Calculated properties

According to r2SCAN with HSE06 band edges, Zr on Y's site in YOF (space group P21/c) has a transition level ε(3−/2−) measured from the VBM of 6.52 eV and a transition level ε(3−/2−) measured down from the CBM of 0.14 eV. According to HSE06, a niobium atom occupying a tungsten lattice site in alpha-HfO8W2 (position 4a, x/a = 0.85, y/b = 0.85, z/c = 0.85) (remark: further charges may be stable) has a transition level ε(−/0) measured from the VBM of 1.38 eV and a transition level ε(−/0) measured down from the CBM of 4.05 eV. According to r2SCAN+rVV10 with HSE06 band edges, Se vacancy in Ag2HgSnSe3S (space group Cm) (site 2a at 0.65 0 0.22) (remark: further charges may be stable) has a transition level ε(0/2+) measured from the VBM of 0.20 eV and a transition level ε(0/2+) measured down from the CBM of 0.40 eV. At the r2SCAN with HSE06 band edges level, a silicon atom occupying a nitrogen lattice site in monoclinic Hf3N4 (space group C2/m) (lattice site 4i, frac. coords [0.15, 0, 0.34]) (remark: further charges may be stable) shows a transition level ε(2+/3+) measured from the VBM of 1.78 eV, a transition level ε(2+/3+) measured down from the CBM of 0.10 eV, a transition level ε(+/2+) measured from the VBM of 1.79 eV, a transition level ε(+/2+) measured down from the CBM of 0.10 eV and a transition level ε(0/+) measured down from the CBM of 0.00 eV. At the PBE0 level, C on O's site next to a vacancy of O in monoclinic HfO2 (space group P21/c) (remark: at or just beyond a band edge in HSE06) shows a transition level ε(3−/2−) measured from the VBM of 6.24 eV and a transition level ε(3−/2−) measured down from the CBM of 0.21 eV. At the r2SCAN with HSE06 band edges level, an oxygen vacancy in kyawthuite (BiO4Sb) (crystallographic site 8f, atomic coordinates (0.1, 0.09, 0.96)) (remark: further charges may be stable) shows a transition level ε(0/2+) measured from the VBM of 2.43 eV, a transition level ε(0/2+) measured down from the CBM of 1.86 eV, a transition level ε(−/0) measured from the VBM of 3.79 eV, a transition level ε(−/0) measured down from the CBM of 0.51 eV, a transition level ε(2−/−) measured from the VBM of 3.81 eV and a transition level ε(2−/−) measured down from the CBM of 0.48 eV. According to DD-RSH-CAM, a sulfur vacancy in monoclinic BaPd2S4 (space group P2_1/m) (on the 2e position, fractional coordinates 0.8, 0.25, 0.51) has a transition level ε(0/+) measured from the VBM of 0.53 eV and a transition level ε(0/+) measured down from the CBM of 1.51 eV. According to HSE06, antisite indium on the copper sublattice in tetragonal AlCu2InTe4 (space group I-42m) (remark: further charges may be stable) has a transition level ε(+/2+) measured from the VBM of 1.11 eV, a transition level ε(+/2+) measured down from the CBM of 0.08 eV, a transition level ε(0/+) measured from the VBM of 1.17 eV and a transition level ε(0/+) measured down from the CBM of 0.02 eV. According to HSE06, a chlorine atom occupying an oxygen lattice site in orthorhombic O14P5Sb (space group Pnma) (Wyckoff 8d, x = 0.01, y = 0.63, z = 0.16) has a transition level ε(−/+) measured from the VBM of 3.35 eV and a transition level ε(−/+) measured down from the CBM of 2.98 eV. At the HSE06 level, antisite silicon on the sulfur sublattice in hexagonal AgLa3S7Si (space group P6_3) (Wyckoff site 6c, atomic coordinates 0.09, 0.26, 0.52) shows a transition level ε(2+/3+) measured from the VBM of 0.54 eV, a transition level ε(2+/3+) measured down from the CBM of 2.26 eV, a transition level ε(0/2+) measured from the VBM of 1.58 eV, a transition level ε(0/2+) measured down from the CBM of 1.22 eV, a transition level ε(−/0) measured from the VBM of 2.17 eV and a transition level ε(−/0) measured down from the CBM of 0.63 eV. According to DD-RSH-CAM, interstitial zirconium in rhombohedral Ba2O16Zr7 (space group R-3) (remark: further charges may be stable) has a transition level ε(0/+) measured from the VBM of 5.51 eV and a transition level ε(0/+) measured down from the CBM of 0.98 eV. At the HSE06 level, antisite carbon on the aluminum sublattice in hexagonal Al3BC3 (space group P6_3cm) (on the 4b lattice site, (x, y, z) = (1/3, 2/3, 0.03)) shows a transition level ε(0/+) measured from the VBM of 1.75 eV and a transition level ε(0/+) measured down from the CBM of 0.82 eV. At the r2SCAN with HSE06 band edges level, a lithium atom occupying a magnesium lattice site in orthorhombic GeMg2Se4 (space group Pnma) (Wyckoff site 4c, atomic coordinates 0.23, 0.25, 0.5) shows a transition level ε(0/+) measured from the VBM of 0.33 eV, a transition level ε(0/+) measured down from the CBM of 2.10 eV, a transition level ε(−/0) measured from the VBM of 0.40 eV and a transition level ε(−/0) measured down from the CBM of 2.03 eV. According to r2SCAN with HSE06 band edges, a nitrogen atom occupying an oxygen lattice site in monoclinic O4SeTe (space group Cc) (position 4a, x/a = 0.19, y/b = 0.39, z/c = 0.18) (remark: further charges may be stable) has a transition level ε(−/+) measured from the VBM of 0.96 eV and a transition level ε(−/+) measured down from the CBM of 3.23 eV. According to r2SCAN with HSE06 band edges, a hydrogen interstitial in orthorhombic CN2OSn2 (space group Pccn) has a transition level ε(−/+) measured from the VBM of 1.07 eV and a transition level ε(−/+) measured down from the CBM of 0.93 eV. According to HSE06, a sulfur vacancy in orthorhombic S2Si has a transition level ε(0/+) measured from the VBM of 0.05 eV, a transition level ε(0/+) measured down from the CBM of 3.79 eV, a transition level ε(−/0) measured from the VBM of 3.60 eV and a transition level ε(−/0) measured down from the CBM of 0.24 eV.